Calculated properties

DFT (PBEsol) predicts that a (110) film of NaBi (about 14 Å thick ({100} on the underlying cubic axes), with Li for the outermost Na) has an electron work function of 3.7 eV.